{"formula": "CaMgP2O7", "sg": "P-1, triclinic", "xc": "r2SCAN+U", "shear modulus [GPa]": 47, "Young's modulus E [GPa]": 117}
{"formula": "NaWO3", "sg": "Pm-3m", "case": "(210) surface", "xc": "DFT (r2SCAN)", "γ_surf [J m-2]": 1.43}
{"formula": "MgZrPt6", "sg": "P4/mmm", "xc": "DFT (r2SCAN)", "shear modulus [GPa]": 95, "Young's modulus E [GPa]": 248}
{"formula": "Sr3Cu2Sc2O5S2", "sg": "I4/mmm", "xc": "HSE06 with spin-orbit coupling where it matters, over all directions", "m_e* [m_e]": 0.41}
{"formula": "Zn2Sn2SbP3(110) slab", "sg": "C2, monoclinic", "xc": "r2SCAN+rVV10", "remark": "may be polar", "γ_surf [J m-2]": 0.84}
{"formula": "ordered InSb0.5As0.5", "sg": "P-4m2, tetragonal", "xc": "r2SCAN+rVV10", "area fraction of {001} facets in the Wulff shape [%]": 1}
{"formula": "Pd4Cu3Sb", "sg": "P4/mmm", "case": "(111) surface", "xc": "r2SCAN+rVV10", "work function [eV]": 4.71}
{"formula": "Ruddlesden–Popper Cs3Pb2Br7", "xc": "r2SCAN+rVV10", "density [g cm⁻³]": 4.50, "formation energy with respect to competing phases [meV/atom]": 31, "cohesive energy of the solid [eV per atom]": 3.13}
{"formula": "θ-Al2O3(100) slab", "sg": "C2/m, monoclinic", "xc": "r2SCAN+rVV10", "γ_surf [J m-2]": 1.00, "experiment": "Al2O3 (phase not stated): mean surface energy 0.905 J/m² (polycrystal)"}
{"formula": "Cd15ReO8Te8", "sg": "C2", "xc": "DFT (r2SCAN)", "density [g cm⁻³]": 6.58, "formation energy with respect to competing phases [meV/atom]": 232, "cohesive energy of the solid [eV per atom]": 2.69, "DOS at E_F [per eV per atom]": 0.09}
{"formula": "In2BiTe", "sg": "P4/mmm, tetragonal", "xc": "r2SCAN+rVV10", "formation energy E_f of the most favorable swap defect between two different elements [eV]": 0.00}
{"formula": "Ba3Ru2O9", "sg": "R-3c", "case": "(11-26) surface", "xc": "DFT (r2SCAN)", "γ_surf [J m-2]": 0.54}
{"formula": "CaV3O8", "sg": "P21/m, monoclinic", "xc": "r2SCAN+U", "remark": "the magnetic order is undecided", "maximum local magnetic moment [μ_B]": 0.42, "saturation magnetic polarisation J_s [T]": 0.08, "energy advantage of parallel spin alignment over the best alternative arrangement [meV per magnetic atom]": 0.0}
{"formula": "LaMoO4", "sg": "P21/c, monoclinic", "xc": "hybrid DFT (HSE06)", "computed bandgap [eV]": 1.58}
{"formula": "Ag3PTe4", "sg": "Pmn21, orthorhombic", "xc": "r2SCANh", "computed direct gap E_g^dir [eV]": 0.72, "density [g cm⁻³]": 5.91, "formation energy with respect to competing phases [meV/atom]": 44}
{"formula": "Ni3Ga(221) slab", "sg": "Pm-3m, cubic", "xc": "DFT (r2SCAN)", "work function [eV]": 4.57}
{"formula": "Ti2NbGe2(211) slab", "sg": "P4/mbm, tetragonal", "xc": "DFT (r2SCAN)", "remark": "on (211), next to Nb and Ti", "r2SCAN activation energy for dissociation of adsorbed H2 [eV]": 0.00, "E_ads(dissociated H2, adjacent fragments, r2SCAN) [eV]": -1.43, "H2 dissociation TS energy (r2SCAN) [eV]": -0.48}
{"formula": "beta-Mn-type Mo3Al2C", "xc": "DFT (PBEsol)", "E_form [eV per atom]": -0.21}
{"formula": "Rb2Tl2V2O7", "sg": "P-3m1, trigonal", "xc": "r2SCAN+U", "net magnetic moment μ [μB/atom]": 0.00}
{"formula": "Sc2TeO6", "sg": "P321, trigonal", "xc": "hybrid DFT (HSE06)", "computed direct gap E_g^dir [eV]": 5.16, "computed E_gap with SO coupling [eV]": 5.05, "density [g cm⁻³]": 4.90, "formation energy with respect to competing phases [meV/atom]": -89}
{"formula": "CaMg3Si4O12", "sg": "C2, monoclinic", "xc": "r2SCAN+rVV10", "incompressibility [GPa]": 108}
{"formula": "HfTi5N6(010) slab", "sg": "C2/m, monoclinic", "xc": "the study of adsorption in HSE06 (starting from r2SCAN's structures)", "HSE06 adsorption energy of H [eV]": -0.16, "ΔE_ads(OH) at the HSE06 level [eV]": -1.542, "HSE06 adsorption energy difference E_ads(H) − E_ads(OH) [eV]": 1.38}
{"formula": "Ti8TaV15O56", "sg": "R3, rhombohedral", "xc": "hybrid DFT (HSE06)", "computed bandgap [eV]": 3.46}
{"formula": "K2GeSe3", "sg": "P-1, triclinic", "xc": "hybrid DFT (HSE06)", "computed direct gap E_g^dir [eV]": 2.77, "computed E_gap with SO coupling [eV]": 2.61}
{"formula": "MgPtIn(331) slab", "sg": "F-43m, cubic", "xc": "DFT (r2SCAN)", "γ_surf [J m-2]": 1.00}
{"formula": "Ta5Ga3", "sg": "I4/mcm, tetragonal", "case": "temperature: 1600", "xc": "PET-MAD, by classical dynamics", "average linear CTE (300–1600 K, MD with a universal MLIP) [ppm/°C]": 8.4}
{"formula": "CaSb4Te7", "sg": "P-3m1, trigonal", "xc": "DFT (r2SCAN)", "net magnetic moment μ [μB/atom]": 0.00}
{"formula": "Ta2Mn3Ir", "sg": "R-3m, rhombohedral", "xc": "DFT (r2SCAN)", "formation energy E_f of the most favorable swap defect between two different elements [eV]": 0.51}
{"formula": "Y3N2(01-15) slab", "sg": "R-3m, rhombohedral", "xc": "r2SCAN+D4", "work function [eV]": 2.56}
{"formula": "Rh2ZnB(010) slab", "sg": "Cmcm, orthorhombic", "xc": "DFT (r2SCAN)", "work function [eV]": 4.01}
{"formula": "Ca3Au2Bi2", "sg": "Cmmm", "case": "(041) surface", "xc": "r2SCAN+rVV10", "work function [eV]": 3.47}
{"formula": "Bi3SbO7(110) slab", "sg": "P-1, triclinic", "xc": "DFT (r2SCAN)", "ionization energy [eV]": 4.97}